Simulation summary

The (001) surface of HfTa2C3 (Immm) (14.4 Å film) was studied in GGA-PBEsol, where its work function Φ equals 4.31 eV.

TaZrC2(10-10) (R-3m) (film thickness 5.6 Å) was studied in GGA-PBEsol, where its computed VBM–CBM gap equals 0.00 eV.

Within GGA-PBE, a film with its surfaces parallel to the (101) planes of CoMo (film thickness ~8 Å, {111}-oriented with respect to the parent cubic axes, Ni in place of the outermost Co) is found to have a computed VBM–CBM gap of 0.00 eV.

Within revPBE, the (001) face of osbornite (TiN) (film thickness 10.6 Å) is found to have a N(E) within ~0.2 eV of EF of 0.431 states/eV per atom.

Within GGA-PBEsol, In5AlP6 (Pmm2) is found to have a GH of 34.32 GPa, a Young's modulus (Voigt–Reuss–Hill average) of 88.44 GPa, a VRH Poisson's ratio of 0.289, an empirically predicted hardness HV of 5.182 GPa, a longitudinal wave speed cL in a polycrystal of 5.096 km s⁻¹ and an isotropic aggregate VS of 2.777 km s⁻¹.

Within GGA-PBEsol, a neutral Nb vacancy (next to 2 C and 4 N) in Ti2NbCN2 (Amm2) (24-atom cell) (remark: doubtful: it relaxed to a cell whose proportions differ from the given one's by over 8%) is found to have a N(E) within ~0.4 eV of EF of 0.344 states/eV per atom.

Within MACE-MPA-0 (machine-learned potential), ScTaO4 (I41md) is found to have an atomic volume of 12.2 Å³ per atom.

A film with its surfaces parallel to the (10-10) planes of ZnTe (~11 Å thick, outermost Te replaced by S) was studied in PBE+D3, where its computed smallest valence-to-conduction band gap at the same k-point equals 1.629 eV.

Within GGA-PBEsol, the neutral H(i) defect in Zr3HfO8 (I-42m) (24-atom supercell, elemental reference states) is found to have a formation enthalpy of 2.61 eV.

The neutral V(K) defect (10-fold site) in ZnK3H5 (I4/mcm) (periodic cell with 36 atoms) was studied in GGA-PBE, where its computed largest eigenvalue gap in the neighborhood of the Fermi level equals 3.904 eV and its computed energy gap between occupied and unoccupied states equals 0.000 eV.

The neutral V(N) defect in AlN (R-3m) (+0.8% biaxial (111) strain, 32-atom supercell, N-rich conditions) was studied in r²SCAN (remark: doubtful: it includes the strain energy of another functional's geometry), where its formation enthalpy equals 7.03 eV.

Within HSE, the Pb(Sc) defect in BiScO3 (R3c) (1 of 6 replaced) is found to have a computed largest eigenvalue gap in the neighborhood of the Fermi level of 1.592 eV, a computed energy gap between occupied and unoccupied states of 1.087 eV, a net spin magnetic moment per cell of 1 μB and a max. atomic spin moment ms of 0.259 μB.